formula	space group	system	functional	remark	result
Pd2In3	P-3m1	Ag substituting for In (11-fold site), 1 in 27	r²SCAN+SOC	-	density of states within about 0.4 eV of the Fermi level 0.258 states/eV per atom
MnPt3Si4Y2	P-4m2	-	DFT-r2SCAN	-	density of states within about 0.4 eV of the Fermi level 0.482 states/eV per atom
TiNiCuZn	F-43m	Cd substituting for Cu, 1 in 8	DFT-r2SCAN	-	density of states within about 0.4 eV of the Fermi level 0.666 states/eV per atom
CuGe3Pd4Sr2	C222	substitutional silver impurity at the palladium site (site 2 of 3), 1 out of 12	DFT-PBEsol	-	density of states within about 0.4 eV of the Fermi level 0.512 states/eV per atom
BaIn6Pt4	P-6m2	neutral indium vacancy (12-fold site), 33 atoms per supercell	DFT-PBEsol	-	density of states within about 0.4 eV of the Fermi level 0.396 states/eV per atom
Sr2PtZn3Ga4	P-4m2	neutral Sr vacancy, 30-atom cell	BEEF-vdW	-	density of states within about 0.4 eV of the Fermi level 0.436 states/eV per atom
AlBaCuZn	R3m	-	r²SCAN+D3(BJ)	-	density of states within about 0.4 eV of the Fermi level 0.523 states/eV per atom
L12 NbRu3	-	substitutional vanadium impurity at the niobium site, 1 out of 8	r²SCAN+SOC	-	density of states within about 0.4 eV of the Fermi level 1.043 states/eV per atom
HfIn3Pd12	P4/mmm	substitutional lithium impurity at the palladium site (site 2 of 5), 1 out of 24	DFT-PBEsol	-	density of states within about 0.4 eV of the Fermi level 0.583 states/eV per atom
Ag2F8GaNi	Cmmm	-	DFT-HSE06	-	density of states within about 0.4 eV of the Fermi level 0.113 states/eV per atom; spin polarisation near the Fermi level 100 %; largest spin moment on one atom 1.745 μB
InPt8	I4/mmm	-	LAK	-	density of states within about 0.4 eV of the Fermi level 0.900 states/eV per atom
Mg3Zn8Ga	Cm	neutral Zn vacancy (site 4 of 6), 36-atom cell	DFT-r2SCAN	-	density of states within about 0.4 eV of the Fermi level 0.279 states/eV per atom
Ca3Cu2Ga9	Immm	-	r²SCAN+SOC	-	density of states within about 0.4 eV of the Fermi level 0.240 states/eV per atom
Sc3Te4	Cmmm	Cl substituting for Te (5-fold site), 1 in 16	DFT-r2SCAN	-	density of states within about 0.4 eV of the Fermi level 0.450 states/eV per atom
Al5IrTi	P4/mmm	neutral aluminum vacancy (12-fold site), 28 atoms per supercell	DFT (LDA)	-	density of states within about 0.4 eV of the Fermi level 0.423 states/eV per atom
Sr3Pd4Bi2Sb2	P-3m1	Pb substituting for Bi, 1 in 8	DFT-HSE06	-	density of states within about 0.4 eV of the Fermi level 0.263 states/eV per atom
Ta3V2Pd	Cmmm	-	optPBE-vdW	-	density of states within about 0.4 eV of the Fermi level 1.048 states/eV per atom; energy of mixing from V5Pd and Ta5Pd in the Cmmm structure 2.278 meV/atom
BaCuMg	P-62m	-	mBEEF	-	density of states within about 0.4 eV of the Fermi level 0.686 states/eV per atom
Ag3Al4GaLa2	P-4m2	-	OFR2	-	density of states within about 0.4 eV of the Fermi level 0.467 states/eV per atom
Fe2Ni3Pt5	P4/mmm	substitutional iridium impurity at the platinum site (site 2 of 3), 4% Ir-doped	r²SCAN+rVV10	-	density of states within about 0.4 eV of the Fermi level 0.902 states/eV per atom; spin polarisation near the Fermi level -56.23 %; net spin moment of the cell 55.55 μB; largest spin moment on one atom 3.296 μB
Fe2Ni3PdPt2	P4mm	neutral iron vacancy (next to 4 Ni, 4 Pd and 4 Pt), 32 atoms per supercell	DFT-PBEsol	-	density of states within about 0.4 eV of the Fermi level 0.907 states/eV per atom; spin polarisation near the Fermi level -44.79 %; net spin moment of the cell 33.25 μB; largest spin moment on one atom 3.144 μB
Hf2Zr2Se5Te3	P3m1	-	rMS-RPBEl	-	density of states within about 0.4 eV of the Fermi level 0.227 states/eV per atom
cubic CrN	-	substitutional scandium impurity at the chromium site, 1 out of 16	DFT-HSE06	not the ground state	density of states within about 0.4 eV of the Fermi level 0.041 states/eV per atom; spin polarisation near the Fermi level 84.33 %; net spin moment of the cell 45 μB; largest spin moment on one atom 2.676 μB
BaIrRhSi2	I-4m2	neutral antisite iridium on the silicon sublattice, 25 atoms per supercell	DFT-PBEsol	-	density of states within about 0.4 eV of the Fermi level 0.436 states/eV per atom
Ru7CoAl8	Cmmm	neutral Co-on-Al antisite (next to 8 Ru), 32-atom cell	DFT-r2SCAN	-	density of states within about 0.4 eV of the Fermi level 0.686 states/eV per atom; spin polarisation near the Fermi level -1.19 %; net spin moment of the cell 3.874 μB; largest spin moment on one atom 2.206 μB
Sc2TiRh5B2	P4/mbm	-	BLYP	-	density of states within about 0.4 eV of the Fermi level 0.336 states/eV per atom
CsYbS2	P63/mmc	Br substituting for S, 1 in 16	TM	-	density of states within about 0.4 eV of the Fermi level 0.176 states/eV per atom
HfNW	P3m1	neutral hafnium vacancy, 27 atoms per supercell	DFT-PBEsol	-	density of states within about 0.4 eV of the Fermi level 0.417 states/eV per atom
β-Ti3Au	Pm-3n	Cu substituting for Ti, 1 in 24	HISS	-	density of states within about 0.4 eV of the Fermi level 0.579 states/eV per atom
GeSi4Sn	P-3m1	neutral germanium self-interstitial, 36 atoms per supercell	optB86b-vdW	-	density of states within about 0.4 eV of the Fermi level 0.149 states/eV per atom
Co3IrRu3	P3m1	-	optB86b-vdW	-	density of states within about 0.4 eV of the Fermi level 1.121 states/eV per atom; spin polarisation near the Fermi level -11.85 %; largest spin moment on one atom 1.680 μB
AlLa14Sn	P4/mmm	neutral lanthanum vacancy (site 2 of 5), 32 atoms per supercell	r²SCAN+SOC	-	density of states within about 0.4 eV of the Fermi level 1.340 states/eV per atom